DFT results

wurtzite AlN (space group P63mc), Hf on Al's site next to Ti on Al's site, charge 0, spin 1, about C1 symmetry, nucleus: Ti with 4 N at 1.99 to 2.11 Å, part of the defect and with the most spin; HSE (remark: transition-metal guests' couplings missed their lab check; much of the isotropic part may be the PAW potential's error; the orbital term is left out, and may be large); ⁴⁷Ti principal hyperfine coupling constant (smallest in magnitude): -1.43 MHz; principal value of A(⁴⁷Ti) with the second-largest magnitude: 16.3 MHz; ⁴⁷Ti hyperfine matrix eigenvalue with the largest absolute value: 26.2 MHz; core correction A_1c to the isotropic ⁴⁷Ti HFCC: 34.0 MHz
rutile titanium(IV) oxide (space group No. 136), fluorine-fluorine pair (FO–FO), charge 0, spin 1, about C2 symmetry, nucleus: Ti with 6 O at 1.91 to 2.00 Å, 3.56 Å from the atom with the most spin, mean of 2 alike; HSE (remark: hardly checked against measurements for such a metal; much of the isotropic part may be the PAW potential's error; the orbital term is left out, and may be large); ⁴⁷Ti principal hyperfine coupling constant (smallest in magnitude): -1.00 MHz; principal value of A(⁴⁷Ti) with the second-largest magnitude: -1.16 MHz; ⁴⁷Ti hyperfine matrix eigenvalue with the largest absolute value: -1.69 MHz; core correction A_1c to the isotropic ⁴⁷Ti HFCC: 0.54 MHz
MgO (space group Fm-3m), Ti on Mg's site next to a vacancy of Mg, charge +2, spin 1, about C2v symmetry, nucleus: Ti with 6 O at 1.88 to 2.10 Å, part of the defect, 4.58 Å from the atom with the most spin; HSE (remark: transition-metal guests' couplings missed their lab check; HSE06, which gave the structure, may spread the hole too far); ⁴⁷Ti principal hyperfine coupling constant (smallest in magnitude): -0.02 MHz; principal value of A(⁴⁷Ti) with the second-largest magnitude: -0.02 MHz; ⁴⁷Ti hyperfine matrix eigenvalue with the largest absolute value: -0.11 MHz; core correction A_1c to the isotropic ⁴⁷Ti HFCC: -0.05 MHz